Computed values

Q: What does rev-vdW-DF2 give for Si₃H₈ adsorbed on Ru/Si-terminated CsCl-type RuSi(110) precovered with 7.2 Cl per nm² (supercell area of 0.97 nm²) (remark: the surface itself rearranges; the layer rearranges into a higher form than its reference, and a lower one may exist; it may split as it lands)?
A: The nearest-neighbour distance from adsorbate Si to surface Si is 2.41 Å, the smallest bond length between Si of the adsorbate and Ru of the surface is 2.48 Å, the smallest bond length between H of the adsorbate and Ru of the surface is 1.68 Å, the maximum Si–H bond distance in the adsorbate is 1.80 Å and the longest Si-Si bond length in the adsorbate is 2.62 Å.

Task: estimate the rev-vdW-DF2 result for SiHI₂ adsorbed on a silicon-terminated Mo₃Si(110) slab precovered with 17.0 oxygen atoms per nm² (supercell area of 1.35 nm²) (remark: the surface itself rearranges; the layer rearranges into a lower form than its reference; the layer has a lower arrangement that the search missed; the search may have missed a lower arrangement of the layer; may include a further rebuilding of the surface).
Answer: nearest-neighbour distance from adsorbate Si to surface Si 2.35 Å, I–Si bond length in the adsorbate 2.46 Å and Si–H bond length in the adsorbate 1.49 Å